{"formula": "orthorhombic Li2BeS2", "sg": "Fdd2", "xc": "r²SCANh", "E_form [eV/atom]": -1.3}